DFT results

At the DFT (r2SCAN) level, SnZn6Y12 in No. 204 shows an interband ε2 at 0.5 eV of 68, an interband ε2 at 0.75 eV of 55, an interband ε2 at 1 eV of 37, an interband ε2 at 1.25 eV of 23, an interband ε2 at 1.5 eV of 20 and an interband ε2 at 2 eV of 21.
According to DFT (r2SCAN), AgPdNi in No. 129 has an interband ε2 at 0.5 eV of 64, an interband ε2 at 0.75 eV of 49, an interband ε2 at 1 eV of 39, an interband ε2 at 1.25 eV of 31, an interband ε2 at 1.5 eV of 21 and an interband ε2 at 2 eV of 15.
At the DFT (r2SCAN) level, Ti4CoRh in P4/mmm shows an interband ε2 at 3 eV of 16 and an interband ε2 at 5 eV of 11.
At the DFT (r2SCAN) level, Pd2Rh2Hf3 in No. 12 shows an interband ε2 at 0.5 eV of 50, an interband ε2 at 0.75 eV of 41, an interband ε2 at 1 eV of 33, an interband ε2 at 1.25 eV of 29, an interband ε2 at 1.5 eV of 22 and an interband ε2 at 2 eV of 18.
According to DFT (r2SCAN), Pd3CuAg2 in P-3m1 has an interband ε2 at 0.5 eV of 29, an interband ε2 at 0.75 eV of 28, an interband ε2 at 1 eV of 26, an interband ε2 at 1.25 eV of 22, an interband ε2 at 1.5 eV of 19 and an interband ε2 at 2 eV of 16.
According to r2SCAN+rVV10, Bi2AuSr in No. 63 has an interband ε2 at 0.5 eV of 47, an interband ε2 at 0.75 eV of 38, an interband ε2 at 1 eV of 27, an interband ε2 at 1.25 eV of 29, an interband ε2 at 1.5 eV of 27 and an interband ε2 at 2 eV of 19.
At the DFT (r2SCAN) level, Pt2Ca2Ge in No. 43 shows an interband ε2 at 3 eV of 7.6 and an interband ε2 at 5 eV of 5.9.
At the DFT (r2SCAN) level, PdZn2Al in P4/mmm shows an interband ε2 at 0.5 eV of 28, an interband ε2 at 0.75 eV of 16, an interband ε2 at 1 eV of 10, an interband ε2 at 1.25 eV of 16, an interband ε2 at 1.5 eV of 23 and an interband ε2 at 2 eV of 17.
According to DFT (r2SCAN), ZnAgLi2F8 in No. 65 has an interband ε2 at 3 eV of 2.3 and an interband ε2 at 5 eV of 0.98.
At the DFT (r2SCAN) level, Ga3In5Mg3 in No. 189 shows an interband ε2 at 0.5 eV of 144, an interband ε2 at 0.75 eV of 104, an interband ε2 at 1 eV of 77, an interband ε2 at 1.25 eV of 46, an interband ε2 at 1.5 eV of 38 and an interband ε2 at 2 eV of 15.
At the DFT (r2SCAN) level, PtFe3N in No. 221 shows an interband ε2 at 0.5 eV of 49, an interband ε2 at 0.75 eV of 36, an interband ε2 at 1 eV of 22, an interband ε2 at 1.25 eV of 20, an interband ε2 at 1.5 eV of 22 and an interband ε2 at 2 eV of 18.
At the DFT (r2SCAN) level, Mg6Ca5Sr in No. 65 shows an interband ε2 at 0.5 eV of 14, an interband ε2 at 0.75 eV of 5.3, an interband ε2 at 1 eV of 11, an interband ε2 at 1.25 eV of 11, an interband ε2 at 1.5 eV of 8.1 and an interband ε2 at 2 eV of 9.3.
According to DFT (r2SCAN), Al3Pt4Ca2Si in No. 115 has an interband ε2 at 3 eV of 8.6 and an interband ε2 at 5 eV of 6.4.
At the DFT (r2SCAN) level, Al2ZnAg in No. 12 shows an interband ε2 at 0.5 eV of 74, an interband ε2 at 0.75 eV of 67, an interband ε2 at 1 eV of 55, an interband ε2 at 1.25 eV of 39, an interband ε2 at 1.5 eV of 31 and an interband ε2 at 2 eV of 20.
At the DFT (r2SCAN) level, Ta10Ge6C in No. 162 shows an interband ε2 at 3 eV of 14 and an interband ε2 at 5 eV of 12.
According to DFT (r2SCAN), CuPt2Mg3La3 in No. 189 has an interband ε2 at 0.5 eV of 92, an interband ε2 at 0.75 eV of 50, an interband ε2 at 1 eV of 35, an interband ε2 at 1.25 eV of 31, an interband ε2 at 1.5 eV of 22 and an interband ε2 at 2 eV of 16.